TS geometry for migration of atomic fluorine into the CoSi2(110) surface terminated by both Co and Si, 1.2 F atoms/nm², between its most stable site on the surface and that up to 2.15 Å deep by rev-vdW-DF2 -> frozen-host vibration frequency of the fluorine atom for the softer of its two modes transverse to the path 253 cm^-1, vibrational wavenumber of F in the frozen host (upper of two modes normal to the path) 505 cm^-1